Computed values

HSE06-D3//r2SCAN+rVV10 run on AlMe3 adsorbed on hydroxylated β-Ga2O3(010), with 5.8 terminal OH and 5.8 bridging OH per nm², coverage 0.73 per nm², reacted: split into AlC2H6 (on O) and CH3 (on Ga), 1 Al-C bond opened (remark: not checked against measurements; counts from the monomer, though the vapour can be largely dimers; other products may be lower) finished: energy of reactive adsorption from the gas phase, negative for exothermic adsorption = -2.53 eV
r2SCAN+rVV10 run on SiH2(NMe2)2 adsorbed on bare Ru(0001), coverage 0.99 per nm², reacted: split into SiC4H13N2 (on Ru) and H (on Ru), 1 Si-H bond opened (remark: this method missed its lab check; other products may be lower) finished: energy of reactive adsorption from the gas phase, negative for exothermic adsorption = -4.22 eV